Within r2SCAN-D4//ωB97X-D3(BJ), the gas-phase dissociation SnMe3(CH2tBu) → SnMe3 + CH2tBu (remark: not checked against measurements) is found to have a BDE at 0 K of 2.57 eV. Within CCSD(T)//ωB97X-D3(BJ), cleavage of the BiCl2–Cl bond in gas-phase BiCl3 (remark: not checked against measurements) is found to have a BDE at 0 K of 3.04 eV. Within r2SCAN+rVV10, the etch step COF2(g) → COF (on 1 Ga and 1 O) + F (on 2 Zn) (COF2 breaking its C-F bond) on clean amorphous InGaZnO4 surface (supercell cross-section 1.16 nm²) (remark: one patch of a glass that a learned potential made; the saddle covers only a later part of the step) is found to have a fluorine–carbon separation in the transition state for the bond that breaks of 1.46 Å. Within RPBE//rev-vdW-DF2, the reaction CH3NCH2* → CH2NCH2* + H* on Si-terminated NiSi2(111) (remark: not checked against measurements) is found to have a ΔE_rxn (species adsorbed separately) of 0.42 eV. Within vdW-DF2, Me2NSiH3 on a clean Co(0001) surface (molecular adsorbate, areal density 1.19 nm⁻²) (remark: the same calculation in r2SCAN+rVV10 missed its lab check; partly dissociated, with a bond stretched by over 18%; at best metastable, as a reacted form is lower in r2SCAN+rVV10) is found to have an adsorption energy E_ads (negative = exothermic) of -0.95 eV. Within r2SCAN + T-matrix and Boltzmann transport, Sb on B's site in BN (space group F-43m) (charge +1, 1 unpaired electron, no free-carrier scattering, 1e20 defects/cm³, 300 K, relaxation-time approximation) (remark: this method missed its lab check on dopants that give free carriers; the defect's scattering is probably a little low; leaves out scattering by the defect's spin or reorientation) is found to have a phonon frequency at 50% cumulative lattice thermal conductivity of 12 THz and a phonon mean free path at 50% cumulative thermal conductivity of 74 nm. Nb3Be2 (space group P4/mbm) (r2SCAN-optimized geometry) was studied in LAK + Boltzmann transport with a constant mean free path (remark: not checked against measurements), where its three-axis average of the transverse orbital MR at a field-mean free path product of 100 T nm equals 1.8 %, its three-axis average of the transverse orbital MR at a field-mean free path product of 1000 T nm equals 40 %, its longitudinal orbital magnetoresistance Δρ/ρ at Bℓ = 100 T nm, averaged over three axes equals 0.51 % and its longitudinal orbital magnetoresistance Δρ/ρ at Bℓ = 1000 T nm, averaged over three axes equals 8.7 %. gaseous RuOCl4 (name: tetrachlorooxoruthenium) was studied in ωB97M-V//ωB97X-D3(BJ), where its multiplicity of the electronic ground state equals 1. Within PBEsol, S on Si sites at the (211) twin boundary in C11b MoSi2 (one solute per 0.85 nm² of boundary area) (remark: not checked against measurements) is found to have a Δ(2γ_int) per solute atom in the Rice-Wang model, solute at its most stable site on either fracture surface (negative = embrittling) of -1.51 eV. Copper on the silicon site in α-quartz silicon(IV) oxide (charge -1, spin 1, about C2 symmetry, nucleus: Cu with 4 O at 1.81 to 1.82 Å, part of the defect and with the most spin) was studied in DD-PBE0 on HSE06 geometries (remark: transition-metal guests' couplings missed their lab check; the orbital term is left out, and may be large), where its ⁶³Cu anisotropic HFCC T with A∥ = A_iso + 2T equals 51.3 MHz. Within scalar-relativistic r2SCAN, a free pair of neutral sodium and silicon atoms (interaction energy as a fraction of the bare internuclear repulsion, lowest state identified) (remark: not checked against measurements) is found to have a screening function at an interatomic distance of 2.4 Å of -0.00148. An O atom (of a hydroxyl; neighbours Zn at 1.94 Å (which has 4 O), Ga at 1.96 Å (5 O), Zn at 2.23 Å (5 O); H at 0.978 Å; 0.98 Å from the defect) at interstitial H (charge +1; as a hydroxyl; nearest metals Ga at 2.3 Å, Zn at 2.4 Å, Ga at 2.5 Å, Zn at 2.7 Å and Ga at 2.9 Å) in a-InGaZnO (In:Ga:Zn = 1:2:1) was studied in HSE06 on r2SCAN geometries (remark: such values missed their lab check; a learned potential made the glass; the sign means little, as η is near 1), where its oxygen-17 quadrupolar coupling C_Q equals 5.24 MHz and its asymmetry η_Q of the quadrupole coupling tensor equals 0.99. Within r2SCAN with HSE06 band edges, Se on As's site in cubic BAs (space group F-43m) (remark: a further charge may be stable; this method missed its lab check) is found to have a maximum stable charge state, q_max of 1 e and a lowest stable charge state of 0.00 e. Within r2SCAN+rVV10, (cyclopentadienyl)tris(dimethylamido)hafnium adsorbed on a full inhibitor layer of butylamine (bound by BuNH2 → C4H10N* + ½ H2; 2.5 per nm²), less one molecule per cell, on Ru (0001), bare (simulation cell cross-section 1.57 nm²) is found to have a shortest adsorbate–surface C–Ru distance (C of the adsorbate, Ru of the surface) of 2.15 Å, a vertical position of the precursor's Hf atom relative to the topmost non-hydrogen atom of the unperturbed layer, positive above of -0.1 Å and a net molecular charge in the adsorbed state (Bader partitioning) of -0.41 e. CO adsorbed on amorphous Si3N4 with 4.3 NH2 and 4.3 NH per nm² (coverage 0.86 per nm², intact) was studied in r2SCAN+rVV10 (remark: one small patch, and a learned potential made the glass; the surface is metastable, as it has a lower form; at best metastable, as a reacted form is lower in r2SCAN+rVV10), where its distortion energy of the surface on adsorption equals 0.01 eV, its adsorbate contribution to the deformation energy equals 0.00 eV, its interaction energy between the deformed adsorbate and the deformed surface equals -0.26 eV, its adsorption energy contribution from nonlocal vdW correlation equals -0.13 eV, its change in zero-point energy upon adsorption equals 0.03 eV and its ω_max of the adsorbate (harmonic) equals 2166 1/cm. Within B2GP-PLYP-D3(BJ)//ωB97X-D3(BJ), the gas-phase ion-pair formation e⁻ + HfCp2(OH) → HfCp(OH)⁺ + Cp⁻ + e⁻ (remark: not checked against measurements) is found to have a thermochemical threshold E_th(0 K) of 8.70 eV. Within scalar-relativistic r2SCAN, an isolated pair of neutral Cl and Mo atoms (lowest electronic state found) is found to have an energy of the highest occupied orbital at an internuclear distance of 2 Å of -4.70 eV. the gas-phase reaction Si(NMe2) → Si + NMe2 was studied in a collision-limit estimate on r2SCAN-D4//PBE0-D3(BJ) (remark: not checked against measurements), where its log₁₀ of the upper-bound high-pressure-limit rate coefficient in s⁻¹ at 200 °C equals -23.6, its log₁₀ of the upper-bound high-pressure-limit rate coefficient in s⁻¹ at 300 °C equals -16.5 and its log₁₀ of the upper-bound high-pressure-limit rate coefficient in s⁻¹ at 400 °C equals -11.5. Within LAK on r2SCAN geometries, an O atom (bonded to 2 In and 2 Zn; 3.01 Å from the defect) at an O vacancy holding one H (charge -1; as H on metal; the missing O was bonded to 1 In and 3 Zn; nearest metals Zn at 1.6 Å, Zn at 1.8 Å, In at 2.0 Å, Zn at 2.2 Å and Zn at 3.1 Å) in a-InGaZnO (In:Ga:Zn = 5:1:6) (remark: such values missed their lab check; a learned potential made the glass; it may ionize in a larger cell; metals trap two of the electrons, and in HSE06 such forms are almost never as stable as charge +1) is found to have an oxygen-17 quadrupolar coupling C_Q of 1.93 MHz. The etch step SF4(g) → 2 F (each on 1 Hf) + SF2 (on 1 O) (SF4 breaking its S-F bond) on bare a-HfO2 (1.19 nm^2 surface supercell) was studied in r2SCAN+rVV10 (remark: not checked against measurements; a lower path may exist; no saddle was found; one patch of a glass that a learned potential made), where its forward activation energy, relative to the initial state (IS) equals 0.00 eV. dissociation of cyclic CH(SiI)CHCHCHCH* into (Cp)* + SiI* on Si-terminated CoSi2(111) was studied in optB88-vdW//rev-vdW-DF2 (remark: the same calculation in rev-vdW-DF2 missed its lab check), where its E_a from the adsorbed reactant equals 0.51 eV. Within r2SCAN with HSE06 band edges, iodine on the germanium site in ordered Ge0.25Si0.75 (space group P-4m2) (chemically ordered alloy) (remark: a charge may not be stable; this method missed its lab check on levels) is found to have a ZPL energy for electron capture by the +2 charge state of 0.66 eV, an E_rel (e⁻ capture at q = +2) of 0.05 eV and a photoluminescence linewidth at 300 K for recombination of a conduction-band electron with the defect in charge state +2 of 0.12 eV. Interstitial lithium in cubic indium monoarsenide (space group F-43m) (q = +1) was studied in HSE06, where its Li–As interatomic distance (4 closest As neighbours) equals 2.64 Å, its longitudinal force constant Φ_L(Li–As) for the 4 As atoms nearest to Li equals 1.1 eV/Å², its Li–In interatomic distance (6 closest In neighbours) equals 3.12 Å and its longitudinal force constant Φ_L(Li–In) for the 6 In atoms nearest to Li equals 0.8 eV/Å². One H2O molecule in hydrogenated amorphous SiCN with 21 atomic percent hydrogen (simulated as Si46N32C26H28) (bottleneck of a single cell, ring of 9 Si + 4 C + 5 N, center 1.42 Å from nearest unperturbed host atom, min. contact H–H 1.71 Å) was studied in rev-vdW-DF2 on r2SCAN+rVV10 geometries (remark: not checked against measurements; the glass is a bond-switching model; for the intact gas, which may also react with the glass), where its permeation barrier (highest point on the lowest-barrier path through the glass, relative to the free gas) equals 1.50 eV and its diffusion barrier (highest point on the lowest-barrier path through the glass, relative to the lowest-energy site) equals 2.11 eV. Within TASK, an O vacancy near the interface of amorphous HfO2 on amorphous Al2O3 (0.3 Å into the amorphous Al2O3 from interface 2, at a site bonded to 1 Al + 2 Hf) (remark: one site in one model; one charge is only metastable; the glass itself may hold the carrier; the defect moves or rebonds away from this site; not converged with the cell's size; a lower structure may be missing; the same calculation in HSE06 missed its lab check) is found to have a +2/+1 CTL referenced to the VBM of amorphous HfO2 of 5.94 eV. an O vacancy near the interface of amorphous HfO2 on single-layer WSe2 (a-HfO2 side, 4.2 Å from interface 2, site with 3 Hf nearest neighbors) was studied in HSE06+D3(BJ) (remark: one site in one model; a metastable level; not converged with the cell's size; this method missed its lab check; includes rebonding), where its vertical level above valence band of monolayer WSe2 (charge 0 to +1) equals 0.32 eV, its E_relax after vertical transition (0 → +1) equals 1.06 eV and its ΔQ (+1/0) equals 10.1 amu^½ Å. Within CCSD(T)//ωB97X-D3(BJ), the gas-phase dissociative electron attachment e⁻ + HfCpMe2 → HfCpMe⁻ + CH3 (remark: not checked against measurements) is found to have a thermochemical threshold E_th(0 K) of 2.51 eV. the gas-phase ion-pair formation e⁻ + RuCpH(CO) → RuCpH⁻ + CO⁺ + e⁻ was studied in r2SCAN-D4//ωB97X-D3(BJ) (remark: not checked against measurements; a ground state's spin is unsure), where its thermochemical threshold E_th(0 K) equals 15.75 eV. a slab model of the orthorhombic Pca21 ZrO2 (101) surface (free-standing, 8 cation layers) (polarization along c, 1 OH⁻ adsorbed on the positive surface and 1 H⁺ on the negative surface per 37 Å² cell) was studied in r2SCAN+rVV10 (remark: not checked against measurements), where its avg. bond length (cation layer no. 7 from the +P surface) equals 2.141 Å and its avg. bond length (cation layer no. 8 from the +P surface) equals 2.078 Å. dissociation of adsorbed SiClI into SiI* and Cl* on Si-terminated C54 TiSi2(111) was studied in RPBE//rev-vdW-DF2 (remark: no saddle was found on the path), where its maximum energy along the proposed reaction path, relative to the adsorbed reactant equals 0.70 eV. Within r2SCAN+rVV10, the initially clean (100) surface of TiN after 2.8 N per nm² have each been replaced by 2 O (0.71 nm^2 surface supercell) (remark: a rebuilt layer, which a real surface needn't reach) is found to have a Bader charge state (average net charge) of newly added O attached to 1 Ti of -0.89 e and a d_O-Ti (avg.), added O bound to 1 Ti of 1.618 Å. Ga/Nb co-substituted Pca2₁ HfO2 (Ga on 12.5% of cation sites, Nb on 12.5% of cation sites) (mechanically free, single Hf24Ga4Nb4O64 SQS, monodomain, long axis as 1, polarization as 3, sign of P taken from the fluorite reference) was studied in r2SCAN+rVV10 (remark: not checked against measurements), where its C11 equals 254 GPa, its C22 equals 367 GPa, its C33 equals 386 GPa, its C23 equals 125 GPa, its C13 equals 66 GPa and its C12 equals 87 GPa.